First-principles data

Crystal  System  Functional  Remark  Result
carbon substituting for oxygen near the interface of amorphous SiO2 on amorphous InGaZnO4  4.0 Å into the amorphous InGaZnO4 from interface 1  r²SCAN  one site in one model; the glass itself may hold the carrier; includes a wider rearrangement of the stack; an unsure charge correction; the same calculation in HSE06 missed its lab check  defect level (+6/+4) above EV of a-InGaZnO4 1.41 eV
interstitial F near the interface of amorphous Al2O3 on amorphous InGaZnO4  6.3 Å into the amorphous InGaZnO4 from interface 2, bonded to 2 In at charge +1, bonded to 2 In + 1 Zn at charge -1  TASK  one site in one model; a metastable level in HSE06; involves a charge at which the stack's own anions bond to each other; the same calculation in HSE06 missed its lab check  defect level (+1/0) above EV of a-InGaZnO4 0.75 eV
a Ga vacancy with added H near the interface of amorphous HfO2 on amorphous InGaZnO4  1.0 Å into the amorphous InGaZnO4 from interface 1  TASK  one site in one model; the defect moves or rebonds away from this site; includes a wider rearrangement of the stack; the same calculation in HSE06 missed its lab check  defect level (0/-2) above EV of a-InGaZnO4 1.09 eV